Simulation summary

Within PBEsol, hexagonal UPt3 (0001) is found to have an electron work function of 4.47 eV.
Within r2SCAN, Ag3PbZn2O6 (13-1) in C2/m is found to have an electron work function of 5.83 eV.
Within r2SCAN, BaSrGe3 (111) in Cmcm is found to have an electron work function of 3.09 eV.
Within r2SCAN, the (311) surface of Ti2WNi in Fm-3m (no spin) is found to have an electron work function of 3.56 eV.
NiAg4Sn4 (11-20) in P-6m2 (no spin) was studied in r2SCAN, where its electron work function equals 4.35 eV.
Ta2FeOsAl2 (31-2) in C2/m was studied in r2SCAN, where its electron work function equals 4.48 eV.
Ra4Nb6O13 (001) in I4/mmm was studied in r2SCAN, where its electron work function equals 2.14 eV.
Rh2HfIn (112) in I4/mmm was studied in r2SCAN, where its electron work function equals 4.36 eV.